Simulation summary

Compound; Symmetry; System; Functional; Remark; Isotropic ⁹¹Zr HFCC [MHz]
monoclinic ZrO₂; -; complex of C replacing O and Hf replacing Zr, charge +1, spin 1/2, on the O site with 3 Zr at a mean 2.09 Å, about C1 symmetry, nucleus: Zr with 7 O at 2.07 to 2.25 Å, 3.06 Å from the atom with the most spin; HSE06 hybrid DFT; "the isotropic part is numerically unsure by about 3 MHz; the isotropic part lacks core polarization"; -5.25
monoclinic HfO2; P21/c; Ca on Hf's site next to Zr on Hf's site, charge -1, spin 1/2, about C1 symmetry, nucleus: Zr with 7 O at 1.95 to 2.30 Å, part of the defect, 3.83 Å from the atom with the most spin; r2SCAN on HSE06 geometries; "this charge is never the stable one; the isotropic part is numerically unsure by about 3 MHz; the isotropic part lacks core polarization; in a test radical the isotropic part was over 25% off the all-electron value"; 0.21
HfZrO4; Pc; Al on Zr's site next to Ga on Hf's site, polar orthorhombic phase, Hf and Zr in alternate (001) planes, charge -1, spin 1/2, about C1 symmetry, nucleus: Zr with 7 O at 2.01 to 2.42 Å, 2.42 Å from the atom with the most spin; r2SCAN on HSE06 geometries; "this charge is never the stable one; the isotropic part is numerically unsure by about 3 MHz; the isotropic part lacks core polarization; in a test radical the isotropic part was over 25% off the all-electron value"; 7.10